Computed values

When 4Hb-TaS₂ (uniaxially strained by +3% along [1-100]) is calculated with rMGGAC, the density of states within about 0.4 eV of the Fermi level is 0.520 states/eV per atom.

When Co2 Cu1 Ni2 Ru2 in Pm is calculated with HSE06, the density of states within about 0.4 eV of the Fermi level is 0.374 states/eV per atom, the spin polarisation near the Fermi level is -15.24 % and the largest spin moment on one atom is 2.201 μB.

We ran PBEsol on Ir1 O8 Ti2 W1 in Cmm2 (uniaxially strained by -1.5% along [001]) and found that its density of states within about 0.4 eV of the Fermi level is 0.174 states/eV per atom, its energy relative to the unstrained cell is 2.113 meV/atom and its uniaxial stress, positive in tension is -3.985 GPa.

When Co7 Ge3 Si1 in P-6m2 is calculated with PBEsol, the density of states within about 0.4 eV of the Fermi level is 1.160 states/eV per atom, the spin polarisation near the Fermi level is -24.46 % and the largest spin moment on one atom is 0.931 μB.

We ran SCAN on Zr2Ti5C3N4 in R3m and found that its density of states within about 0.4 eV of the Fermi level is 0.305 states/eV per atom.

We ran PBEsol on Co1 Ir7 Ru4 in C2 (uniaxially strained by -3.6% along [010]) and found that its density of states within about 0.4 eV of the Fermi level is 0.963 states/eV per atom, its energy relative to the unstrained cell is 37.58 meV/atom and its uniaxial stress, positive in tension is -25.96 GPa.

We ran LDA on Mo1 Nb2 Re1 Se8 in P3m1 (same cell size and shape as Nb₂MoReS₈) and found that its density of states within about 0.4 eV of the Fermi level is 0.571 states/eV per atom, its spin polarisation near the Fermi level is 1.11 % and its largest spin moment on one atom is 0.099 μB.

We ran r2SCAN on Pd1 Si1 Te1 in Pca2₁ (remark: doubtful: the average over energy may be far from the value at the Fermi level itself, and can even change the other way) and found that its density of states within about 0.4 eV of the Fermi level is 0.176 states/eV per atom.

When Ir1 Ni2 Pt1 Sc2 in C2/m is calculated with r2SCAN, the density of states within about 0.4 eV of the Fermi level is 0.839 states/eV per atom.

We ran rev-vdW-DF2 on RePt3S8 in C2/m and found that its density of states within about 0.4 eV of the Fermi level is 0.382 states/eV per atom.

We ran PBEsol on W4GaTe4Se4 in F-43m and found that its density of states within about 0.4 eV of the Fermi level is 0.608 states/eV per atom.

When hexagonal Mg₂Ni in P6₂22 is calculated with revTPSS, the density of states within about 0.4 eV of the Fermi level is 0.495 states/eV per atom.

When Re1 S6 Se2 Ta3 in Imm2 is calculated with LDA, the density of states within about 0.4 eV of the Fermi level is 0.381 states/eV per atom.

When Ga1 N2 Ti3 in P6₃/mmc (external pressure of 10 GPa) is calculated with PBEsol, the density of states within about 0.4 eV of the Fermi level is 0.453 states/eV per atom.

When C6 Ti2 V3 W1 in P-3m1 is calculated with PBEsol, the density of states within about 0.4 eV of the Fermi level is 0.436 states/eV per atom, the shear modulus (Hill average) is 211.9 GPa, the Young's modulus (Hill average) is 519.3 GPa, the elastic constant C11 is 587.8 GPa, the elastic constant C12 is 164.1 GPa and the elastic constant C13 is 194.5 GPa.

We ran PBEsol on PdNi4Cu4In3 in P3m1 (at 3 GPa) and found that its density of states within about 0.4 eV of the Fermi level is 0.524 states/eV per atom.

When La2 Sb1 Se1 in Fd-3m (under biaxial strain of +2.4% in the (001) plane) is calculated with PBEsol, the density of states within about 0.4 eV of the Fermi level is 0.476 states/eV per atom, the energy relative to the unstrained cell is 17.40 meV/atom and the mean in-plane stress, positive in tension is 3.620 GPa.

We ran vdW-DF-C09 on Fe5Co2Ni5 in C2/m and found that its density of states within about 0.4 eV of the Fermi level is 1.000 states/eV per atom, its spin polarisation near the Fermi level is -40.96 % and its largest spin moment on one atom is 2.577 μB.

When Mn4 Ti1 V3 in Pmmm is calculated with MS-B86bl, the density of states within about 0.4 eV of the Fermi level is 0.486 states/eV per atom, the spin polarisation near the Fermi level is -23.58 % and the largest spin moment on one atom is 0.386 μB.

When Ge1 N4 O2 Sn1 Ti8 in Imm2 (under biaxial strain of -2.4% in the (001) plane) is calculated with HSE06, the density of states within about 0.4 eV of the Fermi level is 0.382 states/eV per atom.

We ran optB88-vdW on Mn1 Mo3 V4 in P4/mmm (P4/mmm configuration, 33% heteroatomic pairs) and found that its density of states within about 0.4 eV of the Fermi level is 0.713 states/eV per atom.

We ran vdW-DF2 on VSSe in Cm (no spin) and found that its density of states within about 0.4 eV of the Fermi level is 0.761 states/eV per atom.

We ran HSE06 on Al3 Ir1 Nb2 in P6₃/mmc and found that its density of states within about 0.4 eV of the Fermi level is 0.399 states/eV per atom.

We ran HSE12 on Fe2 Ge1 Mn2 Sc4 Si3 in Pm (under biaxial strain of -1.5% in the (010) plane) and found that its density of states within about 0.4 eV of the Fermi level is 0.271 states/eV per atom, its spin polarisation near the Fermi level is -41.78 % and its largest spin moment on one atom is 4.028 μB.

We ran PBEsol on Pb3 Ti5 in P6₃/mcm (same cell size and shape as Ti₅Sn₃) and found that its density of states within about 0.4 eV of the Fermi level is 0.988 states/eV per atom.

We ran PBEsol on C4 Ga1 Hg1 N4 S4 in I-4 and found that its density of states within about 0.4 eV of the Fermi level is 0.192 states/eV per atom.

We ran r2SCAN+SOC on Ti3ZrBi2P2 in P3m1 (P3m1 order with 27% unlike pairs) and found that its density of states within about 0.4 eV of the Fermi level is 0.494 states/eV per atom.

When SnHg2Cd3Se6 in C2 (on the lattice of SnHg2Zn3Se6) is calculated with HSE06, the density of states within about 0.4 eV of the Fermi level is 0.109 states/eV per atom.

We ran r2SCAN+rVV10 on C7 Si9 in P3m1 (same cell size and shape as Ge₉C₇) (remark: doubtful: a control may not isolate what it is meant to, or may not be quite as described) and found that its density of states within about 0.4 eV of the Fermi level is 0.164 states/eV per atom.

We ran r2SCAN on Hf2 Ni2 Si6 V1 W1 in Cm (remark: doubtful: the average over energy may be far from the value at the Fermi level itself, and can even change the other way) and found that its density of states within about 0.4 eV of the Fermi level is 0.468 states/eV per atom.

When As1 Ge1 La4 Se2 in Imma (Imma configuration, 46% heteroatomic pairs) is calculated with r2SCAN, the density of states within about 0.4 eV of the Fermi level is 0.307 states/eV per atom and the energy relative to the P2/m order is -0.032 meV/atom.

We ran HSE06 on Al8 Ni3 Rh3 Ru2 in P4/mmm (P4/mmm configuration, 67% heteroatomic pairs) and found that its density of states within about 0.4 eV of the Fermi level is 0.268 states/eV per atom.